Calculated properties

## Ir(001) top electrode / P4mm PbTiO<sub>3</sub>(001) / SrO-terminated SrRuO<sub>3</sub>(001) bottom electrode stack under short-circuit conditions, thickness 17 cation planes, TiO<sub>2</sub> ending, SrRuO<sub>3</sub> (cubic perovskite) and Ir (fcc) strained to fit the film, abrupt monodomain, downward polarization reached by spontaneous reversal of an initially upward one
r²SCAN+rVV10 results
remark: the same calculation in HSE06 missed its lab check; carriers spilled into the film in r2SCAN+rVV10, so barriers and fields reflect a pinned band edge, not the interface
electron Schottky barrier height with polarization pointing away from the interface: 0.52 eV
electron Schottky barrier height with polarization pointing toward the interface: -0.30 eV
p-type Schottky barrier with polarisation pointing away from the interface: 1.47 eV
hole SBH at the interface on the head side of the polarization vector: 2.29 eV

## a shorted capacitor of wurtzite Al0.67Sc0.33N (0001) on Pt(111) and under Au(111), 8 cation planes thick, ordered alloy with zigzag chains of the rarer cation, fcc Pt and fcc Au strained to fit the film, abrupt single-domain model, polarized toward the top interface
PBEsol with a finer k-mesh on r²SCAN+rVV10 geometries results
remark: the same calculation in HSE06 missed its lab check
electron Schottky barrier height with polarization pointing away from the interface: 1.43 eV
electron Schottky barrier height with polarization pointing toward the interface: 1.14 eV
p-type Schottky barrier with polarisation pointing away from the interface: 1.26 eV
hole SBH at the interface on the head side of the polarization vector: 1.54 eV

## shorted capacitor of polar (Pca21) ZrO2 (001) on Ti-ended TiN(111) and under Mo(110), 8 cation planes thick, rock-salt TiN and bcc Mo strained to fit the film, abrupt single-domain model, polarization counted from cubic fluorite, polarized toward the top interface
HSE06 band edges on the r²SCAN+rVV10 line-up results
remark: this method missed its lab check
electron Schottky barrier height with polarization pointing away from the interface: 1.29 eV
electron Schottky barrier height with polarization pointing toward the interface: 1.92 eV
p-type Schottky barrier with polarisation pointing away from the interface: 4.26 eV
hole SBH at the interface on the head side of the polarization vector: 3.64 eV

## a shorted capacitor of tetragonal (P4mm) PbTiO3 (001) between SrO-ended SrRuO3(001) electrodes, 17 cation planes thick, ending in TiO2, cubic perovskite SrRuO3 strained to fit the film, abrupt single-domain model, with Nb in place of all the outermost cations at its top interface, polarized away from the top interface, reached by spontaneous reversal from the opposite polarity
LDA on r²SCAN+rVV10 geometries results
remark: the same calculation in HSE06 missed its lab check; sensitive to the k-mesh; carriers spilled into the film in r2SCAN+rVV10, so barriers and fields reflect a pinned band edge, not the interface; electrons in the film probably pin an interface's barrier
electron Schottky barrier height with polarization pointing away from the interface: 0.23 eV
electron Schottky barrier height with polarization pointing toward the interface: -0.32 eV
p-type Schottky barrier with polarisation pointing away from the interface: 1.37 eV
hole SBH at the interface on the head side of the polarization vector: 1.92 eV

## polar o-phase (Pca21) Hf<sub>0.5</sub>Zr<sub>0.5</sub>O<sub>2</sub> (111) layer between two grounded Rh (111) contacts, 6 cation planes thick, ordered alloy, fcc Rh strained to fit the film, abrupt single-domain model, polarization counted from cubic fluorite, with 1/2 O added and 1/2 H added for each outermost cation at its top interface, polarized away from the top interface
HSE06 band edges on the r²SCAN+rVV10 line-up results
remark: this method missed its lab check
electron Schottky barrier height with polarization pointing away from the interface: 2.70 eV
electron Schottky barrier height with polarization pointing toward the interface: 2.64 eV
p-type Schottky barrier with polarisation pointing away from the interface: 3.06 eV
hole SBH at the interface on the head side of the polarization vector: 3.13 eV

## a shorted capacitor of tetragonal (P4mm) BaTiO3 (001) on SrO-ended SrRuO3(001) and under Ag(001), 17 cation planes thick, ending in TiO2, cubic perovskite SrRuO3 and fcc Ag strained to fit the film, abrupt single-domain model, polarized away from the top interface, reached by spontaneous reversal from the opposite polarity
RPBE on r²SCAN+rVV10 geometries results
remark: the same calculation in HSE06 missed its lab check; sensitive to spin; carriers spilled into the film in r2SCAN+rVV10, so barriers and fields reflect a pinned band edge, not the interface
electron Schottky barrier height with polarization pointing away from the interface: -0.03 eV
electron Schottky barrier height with polarization pointing toward the interface: 0.04 eV
p-type Schottky barrier with polarisation pointing away from the interface: 1.95 eV
hole SBH at the interface on the head side of the polarization vector: 1.87 eV

## wurtzite Ga<sub>0.67</sub>Sc<sub>0.33</sub>N(0001) film sandwiched between Al-terminated IrAl(001) electrodes under short-circuit conditions, IrAl of CsCl structure type constrained to the film's in-plane cell, ordered alloy 8 cationic layers thick with minority cations along zigzag chains, one domain, sharp interfaces
HSE06 band edges on the r²SCAN+rVV10 line-up results
remark: this method missed its lab check
electron Schottky barrier height with polarization pointing away from the interface: 0.97 eV
electron Schottky barrier height with polarization pointing toward the interface: 2.26 eV
p-type Schottky barrier with polarisation pointing away from the interface: 3.36 eV
hole SBH at the interface on the head side of the polarization vector: 2.07 eV

## Hf<sub>0.5</sub>Zr<sub>0.5</sub>O<sub>2</sub>(100) thin-film capacitor (tetragonal P42/nmc phase, Ru(0001) electrodes, short-circuited), 8 cation planes thick, ordered alloy, clamped to the polar phase's lattice, pseudocubic indices, fourfold axis in the plane along the polar phase's long axis, hcp Ru strained to fit the film, abrupt single-domain model
TASK on r²SCAN+rVV10 geometries results
remark: the same calculation in HSE06 missed its lab check; the electrode is strained by up to 5.9%
two-interface average electron barrier Φ<sub>e</sub>: 2.21 eV
hole barrier height averaged over both interfaces: 3.34 eV

## parallel-plate capacitor of wurtzite-type Al<sub>0.67</sub>Sc<sub>0.33</sub>N(0001) with both Pt(111) plates grounded, thickness 8 cation planes, zigzag-ordered alloy, fcc Pt electrode strained to the film, abrupt single-domain model, top-interface electrode layer adjacent to the film made entirely of Mo, polarization oriented toward the top interface
TASK on r²SCAN+rVV10 geometries results
remark: the same calculation in HSE06 missed its lab check; an electrode reconstructed
electron Schottky barrier height with polarization pointing away from the interface: 2.28 eV
electron Schottky barrier height with polarization pointing toward the interface: 1.87 eV
p-type Schottky barrier with polarisation pointing away from the interface: 1.59 eV
hole SBH at the interface on the head side of the polarization vector: 2.01 eV

## parallel-plate capacitor of wurtzite-type AlN(0001) with both Pt(111) plates grounded, 8 cation planes thick, fcc Pt strained to fit the film, abrupt single-domain model, with 1 N removed and 1 O added for each outermost cation at its top interface, polarized away from the top interface
HSE06 band edges on the r²SCAN+rVV10 line-up results
remark: this method missed its lab check; an electrode reconstructed
electron Schottky barrier height with polarization pointing away from the interface: 2.87 eV
electron Schottky barrier height with polarization pointing toward the interface: 3.57 eV
p-type Schottky barrier with polarisation pointing away from the interface: 2.82 eV
hole SBH at the interface on the head side of the polarization vector: 2.12 eV

## Pd(001) top electrode / P4mm PbTiO<sub>3</sub>(001) / SrO-terminated SrRuO<sub>3</sub>(001) bottom electrode stack under short-circuit conditions, 17 cation planes thick, ending in TiO2, cubic perovskite SrRuO3 and fcc Pd strained to fit the film, abrupt single-domain model, polarized toward the top interface
TASK on r²SCAN+rVV10 geometries results
remark: the same calculation in HSE06 missed its lab check; sensitive to spin; a band edge is near the Fermi level in r2SCAN+rVV10, so carriers may spill into the film
electron Schottky barrier height with polarization pointing away from the interface: 1.67 eV
electron Schottky barrier height with polarization pointing toward the interface: 0.12 eV
p-type Schottky barrier with polarisation pointing away from the interface: 0.76 eV
hole SBH at the interface on the head side of the polarization vector: 2.30 eV

## short-circuited Pt(001)/BaTiO<sub>3</sub>(001)/Pt(001) capacitor with a tetragonal P4mm film, thickness 17 cation planes, terminated by BaO, in-plane biaxial strain -3%, face-centered cubic platinum strained to match the ferroelectric, abrupt junctions, single-domain state
RPBE on r²SCAN+rVV10 geometries results
remark: the same calculation in HSE06 missed its lab check
electron Schottky barrier height with polarization pointing away from the interface: 0.40 eV
electron Schottky barrier height with polarization pointing toward the interface: 0.67 eV
p-type Schottky barrier with polarisation pointing away from the interface: 1.58 eV
hole SBH at the interface on the head side of the polarization vector: 1.31 eV

## short-circuited Ir(001)/PbZr<sub>0.5</sub>Ti<sub>0.5</sub>O<sub>3</sub>(001)/Ir(001) capacitor with a tetragonal P4mm film, 17 cation layers thick, (Zr,Ti)O<sub>2</sub>-terminated, ordered alloy, fcc Ir electrodes strained to the film, abrupt single-domain model
TASK on r²SCAN+rVV10 geometries results
remark: the same calculation in HSE06 missed its lab check; carriers spilled into the film in r2SCAN+rVV10, so barriers and fields reflect a pinned band edge, not the interface
electron Schottky barrier height with polarization pointing away from the interface: 1.44 eV
electron Schottky barrier height with polarization pointing toward the interface: -0.02 eV
p-type Schottky barrier with polarisation pointing away from the interface: 1.98 eV
hole SBH at the interface on the head side of the polarization vector: 3.44 eV

## shorted FeCAP made of (001)-oriented Pca21 ZrO<sub>2</sub> and W(110) electrodes, 8 cation planes thick, bcc W strained to fit the film, abrupt single-domain model, polarization counted from cubic fluorite, with 1/2 O added for each outermost cation at its top interface, polarized toward the top interface
PBEsol on r²SCAN+rVV10 geometries results
remark: the same calculation in HSE06 missed its lab check
electron Schottky barrier height with polarization pointing away from the interface: 1.28 eV
electron Schottky barrier height with polarization pointing toward the interface: 1.04 eV
p-type Schottky barrier with polarisation pointing away from the interface: 2.57 eV
hole SBH at the interface on the head side of the polarization vector: 2.82 eV

## short-circuited Rh(001)/KNbO<sub>3</sub>(001)/Rh(001) capacitor with a tetragonal P4mm film, single-domain slab of 16 cation layers, bottom plane NbO<sub>2</sub>, top plane KO, fcc Rh constrained to the slab's in-plane lattice, abrupt contacts, initially downward polarization spontaneously reversed to upward
LDA on r²SCAN+rVV10 geometries results
remark: the same calculation in HSE06 missed its lab check; a band edge is near the Fermi level in r2SCAN+rVV10, so carriers may spill into the film
electron Schottky barrier height with polarization pointing away from the interface: 0.07 eV
electron Schottky barrier height with polarization pointing toward the interface: -0.06 eV
p-type Schottky barrier with polarisation pointing away from the interface: 1.45 eV
hole SBH at the interface on the head side of the polarization vector: 1.58 eV

## a shorted capacitor of tetragonal (P4mm) KNbO3 (001) between Pt(001) electrodes, 16 cation planes thick, ending in NbO2 below and KO above, fcc Pt strained to fit the film, abrupt single-domain model, polarized toward the top interface
HSE06 band edges on the r²SCAN+rVV10 line-up results
remark: this method missed its lab check; a band edge is near the Fermi level in r2SCAN+rVV10, so carriers may spill into the film
electron Schottky barrier height with polarization pointing away from the interface: 0.29 eV
electron Schottky barrier height with polarization pointing toward the interface: 0.27 eV
p-type Schottky barrier with polarisation pointing away from the interface: 2.62 eV
hole SBH at the interface on the head side of the polarization vector: 2.64 eV